First-principles data

ωB97M-V/SMD//B3LYP-D4 with no outer waters and a literature proton hydration energy run on dissociation of aqueous [La(NO3)(H2O)7]²⁺ into [La(NO3)(OH)(H2O)6]⁺ and H⁺, ligand, in any protonation state: nitrate (remark: this method missed its lab check; the method's mean absolute error on like measurements is 4.1 log units) finished: pKa (25 °C) = 11.0, standard free energy of reaction (ΔG°_r, 25 °C) = 62.6 kJ/mol
PBE0-D3(BJ)/SMD//B3LYP-D4 with 12 explicit outer waters run on dissociation of [Co(C2H8N2)(H2O)4]³⁺ into [Co(C2H8N2)(OH)(H2O)3]²⁺ and H⁺ in water, ligand, in any protonation state: ethylenediamine (remark: the same calculation in ωB97M-V/SMD missed its lab check; the method's mean absolute error on like measurements is 2.2 log units) finished: pKa (25 °C) = 3.4
ωB97M-V/C-PCM//B3LYP-D4 with no outer waters and a literature proton hydration energy run on aqueous deprotonation with ligand loss [La(HO2)2(H2O)5]⁺ → [La(HO2)2(OH)(H2O)3] + H2O + H⁺, ligand, in any protonation state: peroxide (remark: the same calculation in ωB97M-V/SMD missed its lab check) finished: pKa (25 °C) = 13.7
DLPNO-CCSD(T)/CBS//B3LYP-D4 plus ωB97M-V/SMD solvation with no outer waters and a literature proton hydration energy run on the aqueous equilibrium [Au(C3H3O4)(H2O)] ⇌ [Au(C3H3O4)(OH)]⁻ + H⁺, ligand, in any protonation state: malonate (remark: the same calculation in ωB97M-V/SMD missed its lab check; the method's mean absolute error on like measurements is 4.4 log units) finished: pKa (25 °C) = 5.0